ωB97M-V/SMD//B3LYP-D4 run on aqueous cleavage of the Si-O bond of Si(OH)2-O in the ring Si(OH)2O(SiH2O)3 (a cluster model of SiO2) by acid hydrolysis with H3O⁺, 3 extra explicit H2O, [etchant] = 1 M, associative pathway (remark: this method missed its lab check; probably too high, as the hydronium must stay beside the bond) finished: reactant complex (RC) electronic energy relative to infinitely separated reactants = -35.7 kJ mol⁻¹, electronic energy of the Si–O bond-forming first transition state with respect to the separated reactants = 1.8 kJ mol⁻¹, electronic energy ΔE of the first intermediate (an adduct) with the separated reactants as zero = -1.4 kJ mol⁻¹, relative electronic energy of TS2 (H transfer, separated reactants as zero) = 15.5 kJ mol⁻¹, electronic energy of the second reaction intermediate (adduct) measured from the reactants at infinite separation = 10.1 kJ mol⁻¹, ΔE‡_elec (separated reactants → TS3, Si–O bond rupture with H transfer) = 20.2 kJ mol⁻¹